compound	space group	functional	remark	magnetization M [Bohr magnetons per atom]
B20 RhSn	-	DFT (PBEsol)	-	0.00
monoclinic Hf3N5Sc3	C2/m, no. 12	r2SCAN meta-GGA	-	0.00
Heusler AlMnPd2	Fm-3m, no. 225	r2SCAN meta-GGA	the magnetic order is undecided	1.09
ilmenite-type ZnSiO3	R-3	r2SCAN meta-GGA	-	0.00
orthorhombic Ag2Ba3Li3	Cmcm, no. 63	r²SCAN+rVV10	the magnetic order is undecided	0.05
tetragonal tin(IV) sulfide	I-42d, no. 122	r2SCAN meta-GGA	-	0.00
orthorhombic AlMnO5Sn	Pnnm, no. 58	r²SCAN+U	-	0.00
orthorhombic Na2O3V	Pnma, no. 62	r2SCAN meta-GGA	the magnetic order is undecided	0.17
tetragonal As2KPd2	I4/mmm, no. 139	r²SCAN+rVV10	-	0.00
CrF3	R-3c	r2SCAN meta-GGA	-	0.00
tetragonal N5NbSc4	I4/m, no. 87	r2SCAN meta-GGA	-	0.00
orthorhombic BaMnSe2	Pnma, no. 62	r²SCAN+rVV10	-	0.00
orthorhombic strontium lutetium oxide	Cmcm, no. 63	PBE0	-	0.00
Ti2CSb	P63/mmc	r2SCAN meta-GGA	-	0.00
orthorhombic Ag2GeS3	Cmc2_1, no. 36	r2SCAN meta-GGA	-	0.00
Sc5Mo2	I4/mmm	r2SCAN meta-GGA	the magnetic order is undecided	0.36
orthorhombic Lu2NZn	Cmcm, no. 63	r2SCAN meta-GGA	-	0.00
hexagonal GaO3Tm	P6_3cm, no. 185	r2SCAN meta-GGA	4f moments left out	0.00
rhombohedral Ga7Te10	R32, no. 155	r²SCAN+rVV10	-	0.00
Li3MoN3	Cmc21	HSE06 hybrid DFT	-	0.00
orthorhombic CsCuSe2	Pmmm, no. 47	r2SCAN meta-GGA	-	0.00
rhombohedral CHf6	R-3, no. 148	r2SCAN meta-GGA	-	0.00
monoclinic Br3PZn3	Pm, no. 6	HSEsol	-	0.00
rhombohedral Ge3Te4	R-3m, no. 166	HSEsol	-	0.00